Calculated properties

crystal  symmetry  system  theory  ionization potential [eV]
AgCdInSe3  Cm  (010) surface  r2SCAN+rVV10  5.72
MgBe2As2  P-3m1  (0001) surface  DFT-r2SCAN  4.70